| formula | symmetry | method | result |
|---|---|---|---|
| K4O5Ru | C2 | DFT (r2SCAN) | Bader volume averaged over K sites 20.5 Å3; Bader volume averaged over Ru sites 11.2 Å3; Bader volume averaged over O sites 17.2 Å3 |
| CoNi3Rh2 | C2/m | DFT (r2SCAN) | Bader volume averaged over Co sites 10.5 Å3; Bader volume averaged over Ni sites 10.9 Å3; Bader volume averaged over Rh sites 14.3 Å3 |
| Pu2TcAu | P4/mmm | DFT (r2SCAN) | Bader volume averaged over Pu sites 20.5 Å3; Bader volume averaged over Tc sites 20.4 Å3; Bader volume averaged over Au sites 24.5 Å3 |
| AlCCo2La | Cmcm | DFT (r2SCAN) | Bader volume averaged over La sites 19.5 Å3; Bader volume averaged over Co sites 17.0 Å3; Bader volume averaged over Al sites 9.9 Å3; Bader volume averaged over C sites 12.3 Å3 |
| BaPt2Zn5 | Immm | DFT (r2SCAN) | Bader volume averaged over Ba sites 28.2 Å3; Bader volume averaged over Pt sites 26.0 Å3; Bader volume averaged over Zn sites 17.4 Å3 |
| EuKO8Se2 | P-1 | DFT (r2SCAN) | Bader volume averaged over K sites 19.8 Å3; Bader volume averaged over Eu sites 15.1 Å3; Bader volume averaged over Se sites 8.0 Å3; Bader volume averaged over O sites 15.8 Å3 |
| KScSe4Si | P21/m | r2SCAN+rVV10 | Bader volume averaged over K sites 21.9 Å3; Bader volume averaged over Sc sites 11.5 Å3; Bader volume averaged over Si sites 7.5 Å3; Bader volume averaged over Se sites 35.5 Å3 |
| Cs2Na2Se4Th | C2/m | r2SCAN+rVV10 | Bader volume averaged over Cs sites 40.1 Å3; Bader volume averaged over Na sites 9.5 Å3; Bader volume averaged over Th sites 22.9 Å3; Bader volume averaged over Se sites 42.7 Å3 |
| La2PdRh4Sn3 | P-4m2 | DFT (r2SCAN) | Bader volume averaged over La sites 21.7 Å3; Bader volume averaged over Rh sites 21.1 Å3; Bader volume averaged over Pd sites 19.8 Å3; Bader volume averaged over Sn sites 20.9 Å3 |
| Cr2H6In3O14Rb | R-3m | DFT (r2SCAN) | Bader volume averaged over Rb sites 23.4 Å3; Bader volume averaged over In sites 11.5 Å3; Bader volume averaged over Cr sites 7.3 Å3; Bader volume averaged over O sites 16.7 Å3; Bader volume averaged over H sites 2.2 Å3 |
| Sc2SrTe4 | Pnma | r2SCAN+rVV10 | Bader volume averaged over Sr sites 20.3 Å3; Bader volume averaged over Sc sites 11.9 Å3; Bader volume averaged over Te sites 42.6 Å3 |
| AsKO5Pu | C2/c | r2SCAN+U | Bader volume averaged over K sites 19.6 Å3; Bader volume averaged over Pu sites 16.7 Å3; Bader volume averaged over As sites 8.0 Å3; Bader volume averaged over O sites 17.2 Å3 |